DFT results

With r2SCAN+rVV10, we obtain for the reaction O-Zr(C5H5)(NMe2)2* + H2 → O-ZrH(C5H5)(NMe2)* + HNMe2 (co-reactant's ligand exchange; following O-H* + ZrCp(NMe2)3 → O-Zr(C5H5)(NMe2)2* + HNMe2; the grafted Zr is bonded to one O of the surface) on SiO2(101) (α-cristobalite, 4.9 single silanols/nm²) (A_cell = 1.63 nm²) an energy of the slab's highest occupied state with respect to vacuum prior to reaction of -5.35 eV, a slab LUMO energy relative to vacuum before the reaction step of -1.30 eV, a surface-normal dipole of the simulation cell at the TS minus that of the surface before reaction (positive outwards) of 0.00 e Å and a transition-state Hirshfeld charge of the reacting zirconium atom of 0.96 e.